Simulation summary

When triclinic MnAgSbO4F2 in P-1 is calculated with r2SCAN+U+rVV10, the average volume per atom is 12 Å3/atom.